First-principles data

According to GGA-PBEsol, dititanium carbide (#166) has an intrinsic resistivity at 300 K of 24.0 μΩ-cm.